At the HISS level, TiAl3-type VPd$_{3}$ (ε$_{biax}$ = -1% in the (001) plane) shows a calculated band gap E$_{g}$ of 0.00 eV.
At the PBEsol level, CdZn$_{2}$SeTe$_{2}$ (P3m1) (remark: doubtful: the gap is so narrow that the bands may be crossed or inverted) shows a calculated band gap E$_{g}$ of 0.12 eV.
At the HSE06 level, K2SnCd2Te4 (C2/m) shows a calculated band gap E$_{g}$ of 1.48 eV.
At the HSE12+SOC level, titanium molybdenum carbide (Ti$_{3}$MoC$_{4}$) (R$\bar{3}$m) shows a calculated band gap E$_{g}$ of 0.00 eV.